DFT results

gas-phase dissociative ionization e⁻ + Te(iPr)F → TeF + iPr⁺ + 2 e⁻ | CCSD(T)//ωB97X-D3(BJ) (remark: not checked against measurements) | thermodynamic threshold energy at 0 K 9.60 eV
pair of neutral Cu and Sr atoms in vacuum, state: lowest found, energy reference: free atoms | scalar-relativistic CCSD(T) (remark: not checked against measurements; less sure, as one determinant describes the pair poorly) | E_int at R = 1.1 Å 72.69 eV | E_int at R = 1.2 Å 46.72 eV | E_int at R = 1.3 Å 30.20 eV | E_int at R = 1.4 Å 19.64 eV
F on S's site in free-standing monolayer WSSe (Janus 2H) | HSE06 (remark: such sites, shapes and spins missed their lab check) | net spin magnetic moment (q = +1) 0.0 Bohr magnetons | nearest-neighbor F–W distance in charge state +1 2.22 angstrom | q_Bader(F), charge state +1 -0.74 e | net spin magnetic moment (q = 0) 1 Bohr magnetons | nearest-neighbor F–W distance in charge state 0 2.14 angstrom | q_Bader(F), charge state 0 -0.75 e
initially unpassivated ruthenium (10-10) surface with oxygen adsorbed to an areal density of 6.5 atoms/nm², 0.92 nm² surface cell | r2SCAN+rVV10 (remark: from a provisional projection; r2SCAN+rVV10's magnetism here may be an artefact) | average ICOHP of the O-Ru bonds for added O coordinated to 3 Ru -3.38 eV | average O–Ru ICOBI of added O atoms coordinated to 3 Ru 0.47
Langmuir–Hinshelwood step Si2H6* + F* → SiH3SiH2* + HF* on the (110) surface of Mo precovered with 7.1 F per nm², surface cell area 1.12 nm² | rev-vdW-DF2 (remark: not checked against measurements; the layer rearranges into a higher form than its reference, and a lower one may exist; an adsorbate has partly split; an adsorbed state may be short-lived; it may split as it lands) | ΔE_r (each adsorbed species calculated separately) -0.02 eV
gas-phase DI channel e⁻ + H2CS → 2e⁻ + CH2⁺ + S | ωB97M-V//ωB97X-D3(BJ) (remark: not checked against measurements) | thermodynamic threshold energy at 0 K 15.94 eV
Si(100)-(2×1) surface with two H per dimer (one on each atom) versus an amorphous SiO2 surface with 4.1 OH sites per nm², initial uptake of PH3 with no inhibitor, under 10 Pa of precursor | transition-state theory on ωB97M-V//r2SCAN+rVV10 (no better than guessing on published processes) (remark: r2SCAN+rVV10 missed its lab check on sticking probabilities; first steps on ideal surfaces, not a film's selectivity; one patch of a glass that a learned potential made; the limits are for a further step that takes 1 s or no time; the slab has a lower form; this approach missed its lab check on selectivity) | lower limit on log10 of the uptake rate on H-terminated Si normalized to that on SiO2 at 400 °C 4.0 | lower limit on log10 of the uptake rate on H-terminated Si normalized to that on SiO2 at 500 °C 3.2 | lower limit on log10 of the uptake rate on H-terminated Si normalized to that on SiO2 at 600 °C 1.6 | upper bound of log₁₀ of the uptake rate on hydrogen-terminated silicon relative to SiO2 at 400 °C 6.9 | upper bound of log₁₀ of the uptake rate on hydrogen-terminated silicon relative to SiO2 at 500 °C 7.3 | upper bound of log₁₀ of the uptake rate on hydrogen-terminated silicon relative to SiO2 at 600 °C 7.1
TaF5(ads) on Al3Ta(110) with Al termination | rev-vdW-DF2 | nearest-neighbour distance from adsorbate Ta to surface Ta 2.71 angstrom | shortest Ta–Al bond length between adsorbate and surface 2.96 angstrom | shortest F–Al bond length between adsorbate and surface 1.81 angstrom | maximum Ta–F bond distance in the adsorbate 2.19 angstrom
clean tungsten (110) surface, reaction [C2H5S]* + HfCl4 → Cl* + [C2H5S]HfCl3 at a full inhibitor layer of ethanethiol (bound by EtSH → C2H5S* + ½ H2; 6.1 per nm²), 1.48 nm² supercell | r2SCAN+rVV10 (remark: not checked against measurements; from a constrained structure, not a true saddle; the top may be a constrained point on the way into the layer) | apparent barrier (transition state vs. separated reactants) 1.37 eV
gas-phase negative ion formation via e⁻ + YCl3(NH3) → YCl2(NH3) + Cl⁻ | CCSD(T)//ωB97X-D3(BJ) (remark: not checked against measurements) | thermodynamic threshold energy at 0 K 2.17 eV
cleavage of the Ge–Te bond by HF in water for the GeH2(OH)-TeGeH3 cluster model of GeTe, 3 additional explicit water molecules, 1 M etchant, associative mechanism | ωB97M-V/SMD//B3LYP-D4 (remark: this method missed its lab check) | gas-phase electronic contribution to the activation free energy at 25 °C 23.2 kJ/mol | implicit solvation contribution to the free energy barrier at 25 °C -22.7 kJ/mol | zero-point correction to the Gibbs free energy barrier at 25 °C 10.5 kJ/mol | ΔH_therm contribution to ΔG‡(25 °C) -1.5 kJ/mol | −TΔS contribution to ΔG‡ at 25 °C 54.1 kJ/mol
monoclinic HfO2, Ru_{Hf}, charge -1, spin 1/2, about C1 symmetry, nucleus: Ru with 6 O at 1.99 to 2.23 Å, part of the defect and with the most spin | PBEsol on HSE06 geometries (remark: not checked against measurements; the sign means little, as η is near 1) | ¹⁰¹Ru NQCC (eQV_zz/h) 131 MHz